1. Sn substituting for Cu at the (211) twin boundary of θ-CuAl2, GB solute coverage = 1.36 atoms nm⁻²: PBEsol (remark: not checked against measurements; may include another fault beside the boundary; a lower, rearranged form isn't counted) minimum E_seg with respect to an equivalent bulk CuAl2 site (negative if bound) -0.38 eV